Within MS0, a (010)-oriented monoclinic InGa₄AlSb₆ surface [Cm] (19.6 Å film) is found to have a calculated E_gap of 0.82 eV.
Within HSE06, triclinic W₂OsTe₄ [P-1] is found to have a calculated E_gap of 0.81 eV.
The (11-20) surface of MgLaPt4Al2 [R-3m] (8.6 Å film) was studied in HSE06, where its calculated E_gap equals 0.00 eV.
Within HSE06, the (110) surface of TiRh8 [I4/mmm] (11.4 Å film) is found to have a calculated E_gap of 0.00 eV.
Within r2SCAN+SOC, tetragonal Ti₂WRu [P4/mmm] is found to have a calculated E_gap of 0.00 eV.
CaLaPd4Ge2 [P-6m2] was studied in r2SCAN, where its calculated E_gap equals 0.00 eV.
The (010) surface of TaNbP2 [Pc] (14.1 Å film) was studied in r2SCAN (remark: doubtful: the gap is so narrow that the bands may be crossed or inverted), where its calculated E_gap equals 0.13 eV.
A 2D form of monoclinic Ta₂W₃S₁₀ [Cm] (1 layer) was studied in r2SCAN-L, where its calculated E_gap equals 0.00 eV.
tetragonal FeCuO [P4/nmm] was studied in HSE06 (remark: not the ground state), where its calculated E_gap equals 0.00 eV.
Within HISS, a (110)-oriented orthorhombic CaPtP surface [Pmc2₁] (11.5 Å film) is found to have a calculated E_gap of 0.23 eV.
Within HSE06, a (11-20)-oriented trigonal PtB surface [P-3m1] (4.6 Å film) is found to have a calculated E_gap of 0.00 eV.
Cu3VSTe3 [R3m] was studied in PBEsol, where its calculated E_gap equals 0.38 eV.